Calculated properties

Al_Hf in an MIM capacitor (monoclinic HfO2(010) dielectric, Mo(110) electrodes, 5.6 extra O/nm²), 8.0 Å from the electrode's outer plane at interface 1, in the monoclinic HfO2, at a site bonded to 7 O, 9.4×10¹³ per cm²
functional: LAK
remark: one site in one model
defect charge state in electronic equilibrium with the electrode: -1 e
electron transfer to the electrode from the defect (QTAIM/Bader), number of electrons: -0.39
net atomic charge of Al from Bader analysis: 2.60 e